wurtzite GaN (space group P63mc), S on N's site next to interstitial H, charge 0, Cs symmetry | RPBE at r2SCAN's lattice | bond length H-Ga (the shortest at the defect): 1.631 Å